Within r2SCAN0, ordered CaZn₀.₅Cd₀.₅As₀.₇₅P₀.₂₅ (space group Pm, #6) (remark: doubtful: it includes the strain energy of another functional's geometry) is found to have an energy of mixing ΔE_mix (reference states: Ca₂ZnCdP₂ and Ca₂ZnCdAs₂, both in space group P2/m) of 3.961 meV per atom.